Computed values

Calculations on Ga₆P₂As₃Sb in P4̄m2, no. 115 (+3% biaxial strain in the (001) plane) with HSE06 hybrid DFT yield a strain normal to the (001) plane of -2.606 %.
Calculations on CuMnAs in P4/nmm (-2% biaxial strain in the (001) plane) with DFT (PBEsol) (remark: not the ground state) yield a strain normal to the (001) plane of 1.593 %.
With r2SCAN meta-GGA, we obtain for MgZnSe2 in P-4m2 (+0.75% biaxial strain in the (001) plane) a strain normal to the (001) plane of -0.907 %.
Calculations on ordered In₀.₂₅Ga₀.₂₅Al₀.₅N in I4̄2m, no. 121 (-1.2% biaxial strain in the (001) plane) with r2SCAN meta-GGA yield a strain normal to the (001) plane of 1.373 %.
With r2SCAN meta-GGA, we obtain for ordered Cd₀.₅Zn₀.₅GeBi₂ in I4̄, no. 82 (-4.5% biaxial strain in the (001) plane) a strain normal to the (001) plane of 5.370 %.
With r2SCAN meta-GGA, we obtain for InGaN2 in I-42d (-0.5% biaxial strain in the (001) plane) a strain normal to the (001) plane of 0.638 %.
Calculations on BaRuAs in P4/nmm, no. 129 (+1% biaxial strain in the (001) plane) with r2SCAN meta-GGA yield a strain normal to the (001) plane of -0.731 %.
Calculations on MgPt2In in I4/mmm (-3% biaxial strain in the (001) plane) with r2SCAN meta-GGA yield a strain normal to the (001) plane of 3.022 %.
Calculations on ZnPbP2 in I-42d (+2% biaxial strain in the (001) plane) with r2SCAN meta-GGA yield a strain normal to the (001) plane of -1.948 %.
With HSE06 hybrid DFT, we obtain for ordered Cs₀.₅Rb₀.₅CdP in P4mm, no. 99 (-0.8% biaxial strain in the (001) plane) a strain normal to the (001) plane of 1.002 %.
With r2SCAN meta-GGA, we obtain for La₂BiO₂ in I4/mmm, no. 139 (+1.6% biaxial strain in the (001) plane) a strain normal to the (001) plane of -1.238 %.
With r2SCAN meta-GGA, we obtain for Y₈Si₅C in I4̄, no. 82 (+2.4% biaxial strain in the (001) plane) a strain normal to the (001) plane of -0.893 %.
With r2SCAN meta-GGA, we obtain for scheelite-type barium molybdate (+0.75% biaxial strain in the (001) plane) a strain normal to the (001) plane of -0.770 %.
With r2SCAN meta-GGA, we obtain for YScV₂O₈ in I4̄, no. 82 (+0.75% biaxial strain in the (001) plane) a strain normal to the (001) plane of -0.707 %.
With r2SCAN meta-GGA, we obtain for linzhiite (iron disilicide) (-2.4% biaxial strain in the (001) plane) a strain normal to the (001) plane of 1.048 %.
With HSE06 hybrid DFT, we obtain for CaMgS₂ in P4/mmm, no. 123 (+3.6% biaxial strain in the (001) plane) a strain normal to the (001) plane of -1.506 %.